elementary step SiCl3CH3* + * → SiCl2CH3* + Cl* on Cu(111)
functional: rev-vdW-DF2
Si-Cl separation at the saddle point for the dissociating bond: 2.17 Å
magnitude of the imaginary vibrational wavenumber at the saddle point, slab kept rigid: 145 cm⁻¹
net Bader charge of the adsorbate at the transition state: -0.29 e
ΔE_ZPE‡ for the forward reaction: -0.03 eV

splitting of chemisorbed SiHCl2 into adsorbed SiHCl and a chlorine adatom on Si-terminated Mo3Si(110)
functional: rev-vdW-DF2
Si-Cl separation at the saddle point for the dissociating bond: 2.57 Å
magnitude of the imaginary vibrational wavenumber at the saddle point, slab kept rigid: 76 cm⁻¹
net Bader charge of the adsorbate at the transition state: -0.71 e
ΔE_ZPE‡ for the forward reaction: -0.02 eV

the reaction SiClOC(CH3)(CHC(CH3)(O))* → SiOC(CH3)(CHC(CH3)(O))* + Cl* on Ru/Si-terminated CsCl-type RuSi(110)
functional: rev-vdW-DF2
Si-Cl separation at the saddle point for the dissociating bond: 2.89 Å
magnitude of the imaginary vibrational wavenumber at the saddle point, slab kept rigid: 70 cm⁻¹
net Bader charge of the adsorbate at the transition state: -0.08 e
ΔE_ZPE‡ for the forward reaction: -0.01 eV

SiCl2F(a) → SiClF(a) + Cl(a) on the Si-terminated (111) face of TiSi2, Strukturbericht C54
functional: rev-vdW-DF2
remark: the saddle has no imaginary mode on a rigid slab
Si-Cl separation at the saddle point for the dissociating bond: 3.82 Å
net Bader charge of the adsorbate at the transition state: -0.91 e
ΔE_ZPE‡ for the forward reaction: -0.01 eV

the reaction cyclo[C(CH3)(SiCl3)CHCHCHCH]* → cyclo[C(CH3)(SiCl2)CHCHCHCH]* + Cl* on Si-terminated PtSi(011) (axes b < a < c)
functional: rev-vdW-DF2
Si-Cl separation at the saddle point for the dissociating bond: 2.85 Å
magnitude of the imaginary vibrational wavenumber at the saddle point, slab kept rigid: 105 cm⁻¹
net Bader charge of the adsorbate at the transition state: -1.55 e
ΔE_ZPE‡ for the forward reaction: -0.05 eV

the reaction SiCl3N(C(CH3)(NCH(CH3)2))(CH(CH3)2)* → SiCl2N(C(CH3)(NCH(CH3)2))(CH(CH3)2)* + Cl* on Si-terminated CoSi2(111)
functional: rev-vdW-DF2
Si-Cl separation at the saddle point for the dissociating bond: 2.37 Å
magnitude of the imaginary vibrational wavenumber at the saddle point, slab kept rigid: 125 cm⁻¹
net Bader charge of the adsorbate at the transition state: -0.21 e
ΔE_ZPE‡ for the forward reaction: -0.03 eV

*SiH2Cl2 → *SiH2Cl + *Cl on the Ni/Si-terminated NiSi(111) facet
functional: rev-vdW-DF2
remark: the saddle is mainly another motion than the bond's breaking; further bonds break past the saddle
Si-Cl separation at the saddle point for the dissociating bond: 2.07 Å
magnitude of the imaginary vibrational wavenumber at the saddle point, slab kept rigid: 148 cm⁻¹
net Bader charge of the adsorbate at the transition state: -0.07 e
ΔE_ZPE‡ for the forward reaction: -0.03 eV

the reaction SiCl3N(C(CH3)(NCH(CH3)2))(CH(CH3)2)* → SiCl2N(C(CH3)(NCH(CH3)2))(CH(CH3)2)* + Cl* on Si-terminated NiSi2(111)
functional: rev-vdW-DF2
remark: the saddle is mainly another motion than the bond's breaking
Si-Cl separation at the saddle point for the dissociating bond: 2.10 Å
magnitude of the imaginary vibrational wavenumber at the saddle point, slab kept rigid: 97 cm⁻¹
net Bader charge of the adsorbate at the transition state: -0.38 e
ΔE_ZPE‡ for the forward reaction: -0.02 eV

dissociation of adsorbed SiCl into adsorbed Cl and adsorbed Si on the Si-terminated TaSi2(10-12) surface
functional: rev-vdW-DF2
remark: DFT didn't follow the whole path
Si-Cl separation at the saddle point for the dissociating bond: 2.25 Å
magnitude of the imaginary vibrational wavenumber at the saddle point, slab kept rigid: 31 cm⁻¹
net Bader charge of the adsorbate at the transition state: -0.48 e
ΔE_ZPE‡ for the forward reaction: -0.02 eV

SiCl3N(CH3)2(ads) → SiCl2N(CH3)2(ads) + Cl(ads) on Si-terminated RhSi(011) (MnP type, axes b < a < c)
functional: rev-vdW-DF2
Si-Cl separation at the saddle point for the dissociating bond: 2.14 Å
magnitude of the imaginary vibrational wavenumber at the saddle point, slab kept rigid: 93 cm⁻¹
net Bader charge of the adsorbate at the transition state: -0.29 e
ΔE_ZPE‡ for the forward reaction: -0.02 eV

splitting of chemisorbed SiClF into adsorbed SiF and a chlorine adatom on Si-terminated NbSi2(10-12)
functional: rev-vdW-DF2
Si-Cl separation at the saddle point for the dissociating bond: 2.38 Å
magnitude of the imaginary vibrational wavenumber at the saddle point, slab kept rigid: 47 cm⁻¹
net Bader charge of the adsorbate at the transition state: -0.60 e
ΔE_ZPE‡ for the forward reaction: -0.02 eV

*SiCl2I → *SiClI + *Cl on the Co/Si-terminated CoSi(100) facet
functional: rev-vdW-DF2
Si-Cl separation at the saddle point for the dissociating bond: 2.79 Å
magnitude of the imaginary vibrational wavenumber at the saddle point, slab kept rigid: 95 cm⁻¹
net Bader charge of the adsorbate at the transition state: -0.39 e
ΔE_ZPE‡ for the forward reaction: -0.02 eV

*SiClN(CH3)2 → *SiN(CH3)2 + *Cl on t-MoSi2(112) (tetragonal phase, Si-terminated)
functional: rev-vdW-DF2
Si-Cl separation at the saddle point for the dissociating bond: 2.34 Å
magnitude of the imaginary vibrational wavenumber at the saddle point, slab kept rigid: 95 cm⁻¹
net Bader charge of the adsorbate at the transition state: -0.61 e
ΔE_ZPE‡ for the forward reaction: -0.03 eV

elementary step SiHCl3* + * → SiHCl2* + Cl* on Rh(111)
functional: rev-vdW-DF2
remark: it probably has a faster way to split
Si-Cl separation at the saddle point for the dissociating bond: 2.09 Å
magnitude of the imaginary vibrational wavenumber at the saddle point, slab kept rigid: 139 cm⁻¹
net Bader charge of the adsorbate at the transition state: -0.02 e
ΔE_ZPE‡ for the forward reaction: -0.01 eV

elementary step SiHCl* + * → SiH* + Cl* on Ni(111)
functional: rev-vdW-DF2
Si-Cl separation at the saddle point for the dissociating bond: 2.47 Å
magnitude of the imaginary vibrational wavenumber at the saddle point, slab kept rigid: 98 cm⁻¹
net Bader charge of the adsorbate at the transition state: 0.22 e
ΔE_ZPE‡ for the forward reaction: -0.01 eV

SiCl* → Cl* + Si* on Mo(110)
functional: rev-vdW-DF2
remark: the saddle is mainly another motion than the bond's breaking
Si-Cl separation at the saddle point for the dissociating bond: 2.17 Å
magnitude of the imaginary vibrational wavenumber at the saddle point, slab kept rigid: 68 cm⁻¹
net Bader charge of the adsorbate at the transition state: -0.44 e
ΔE_ZPE‡ for the forward reaction: -0.01 eV

elementary step SiCl(CH3)3* + * → Si(CH3)3* + Cl* on Ir(111)
functional: rev-vdW-DF2
Si-Cl separation at the saddle point for the dissociating bond: 2.49 Å
magnitude of the imaginary vibrational wavenumber at the saddle point, slab kept rigid: 139 cm⁻¹
net Bader charge of the adsorbate at the transition state: 0.05 e
ΔE_ZPE‡ for the forward reaction: -0.01 eV

the reaction SiHCl* → SiH* + Cl* on Ni-terminated δ-Ni2Si(100) (axes b < a < c)
functional: rev-vdW-DF2
Si-Cl separation at the saddle point for the dissociating bond: 2.79 Å
magnitude of the imaginary vibrational wavenumber at the saddle point, slab kept rigid: 82 cm⁻¹
net Bader charge of the adsorbate at the transition state: 0.02 e
ΔE_ZPE‡ for the forward reaction: -0.02 eV

*SiH2Cl → *SiH2 + *Cl on t-WSi2(112) (tetragonal phase, Si-terminated)
functional: rev-vdW-DF2
Si-Cl separation at the saddle point for the dissociating bond: 2.36 Å
magnitude of the imaginary vibrational wavenumber at the saddle point, slab kept rigid: 76 cm⁻¹
net Bader charge of the adsorbate at the transition state: -0.32 e
ΔE_ZPE‡ for the forward reaction: -0.02 eV

elementary step SiCl4* + * → SiCl3* + Cl* on Ru(0001)
functional: rev-vdW-DF2
Si-Cl separation at the saddle point for the dissociating bond: 2.39 Å
magnitude of the imaginary vibrational wavenumber at the saddle point, slab kept rigid: 156 cm⁻¹
net Bader charge of the adsorbate at the transition state: -0.46 e
ΔE_ZPE‡ for the forward reaction: -0.04 eV

splitting of chemisorbed SiClN(CH3)2 into adsorbed SiN(CH3)2 and a chlorine adatom on Si-terminated Mo5Si3(110)
functional: rev-vdW-DF2
Si-Cl separation at the saddle point for the dissociating bond: 2.89 Å
magnitude of the imaginary vibrational wavenumber at the saddle point, slab kept rigid: 60 cm⁻¹
net Bader charge of the adsorbate at the transition state: -0.50 e
ΔE_ZPE‡ for the forward reaction: -0.01 eV

the reaction SiH2Cl* → SiH2* + Cl* on W(110)
functional: rev-vdW-DF2
Si-Cl separation at the saddle point for the dissociating bond: 2.52 Å
magnitude of the imaginary vibrational wavenumber at the saddle point, slab kept rigid: 113 cm⁻¹
net Bader charge of the adsorbate at the transition state: -0.67 e
ΔE_ZPE‡ for the forward reaction: -0.01 eV